crystal & system & theory & remark & ¹⁷O quadrupolar coupling constant C_Q [MHz] \\
\hline
amorphous Ga-Zn-O with Ga:Zn = 1:1 & O atom (bonded to 2 Ga and 1 Zn; 2.99 Å from the defect) at an O vacancy with one H 2.2 Å away (charge -1; as H on metal; the missing O was bonded to 1 Ga and 3 Zn; the metals nearest to the vacant site are Ga at 1.5 Å, Zn at 1.7 Å, Zn at 1.8 Å, Zn at 2.0 Å and Ga at 3.3 Å) & HSE06 on r²SCAN geometries & such values missed their lab check; a learned potential made the glass; metals trap two of the electrons & 4.36 \\